First-principles data

compound; system; theory; remark; result
Si(100)-(2×1)-H with singly H-terminated dimer atoms; reaction Si-H* + B2H6 → Si-B2H5* + H2 (ligand exchange on a hydrogen-ended surface), 1.18 nm² cell; rev-vdW-DF2//r2SCAN+rVV10; not checked against measurements; adsorption energy before reaction (negative if bound) -0.20 eV
clean Si0.5Ge0.5(001)-(2×1) with ain-plane = a_Si (ε = −2.0%); "reaction BH3(g) → BH2* + H* (dissociative adsorption; BH2 goes to the Si atom and H to the Ge atom) at the two atoms of one dimer (bare Si and bare Ge), 2.36 nm² cell"; r2SCAN+rVV10; "not checked against measurements; one random arrangement of the alloy"; "adsorption energy before reaction (negative if bound) -1.81 eV; reaction energy (from the separated reactants to the product) -1.80 eV"
α-cristobalite SiO2(101) with 4.9 single silanols per nm²; etch step (*O)3SiBr + HF(g) → (*O)2SiBrF + *OH (HF breaking the Si-O back bond), 1.63 nm² cell; r2SCAN+rVV10; not checked against measurements; "adsorption energy before reaction (negative if bound) -0.64 eV; reaction energy (from the separated reactants to the product) 0.60 eV; reaction energy (from the separated reactants to the product, at the best site found) -0.45 eV"
clean Ge(100)-p(2×2) surface with buckled dimers; etch step PF3(g) → F (on 1 Ge) + PF2 (on 1 Ge) (PF3 breaking its P-F bond), 1.28 nm² cell; RPBE//r2SCAN+rVV10; not checked against measurements; "adsorption energy before reaction (negative if bound) -0.04 eV; reaction energy (from the separated reactants to the product) -0.06 eV"
amorphous HfO2 surface with 6.7 OH nm⁻²; etch step HF(g) → F (on 1 Hf) + H (on 1 O) (HF splitting its H-F bond, starting over Hf and O), 1.19 nm² cell; HSE06-D3(BJ)//r2SCAN+rVV10; "not checked against measurements; one patch of a glass that a learned potential made"; "adsorption energy before reaction (negative if bound) -0.84 eV; reaction energy (from the separated reactants to the product) -0.96 eV"